Simulation summary

[r²SCAN shifted to the HSE06 gap] CsLiFeS2 (space group Cmme): computed absorption onset relative to the band gap = 0.23 eV, direct absorption onset at α = 10 μm⁻¹ = 2.49 eV, α_dir(589 nm) = 0.00 per μm, photovoltaic efficiency limit of a 0.5 μm film from direct optical transitions = 14.9 %